DFT results

The (103) surface of Ge4SeS3 [Pm] (ending in S (out of GeSeS) over Ge, Ge, half a plane of S and GeSeS, from the bulk band edges) was studied in HSE, where its IP equals 5.03 eV.
Within r²SCAN, the (110) surface of BiCu2O4 [I41/a] (ending in O over 2 Cu, from the bulk band edges) is found to have an IP of 5.81 eV.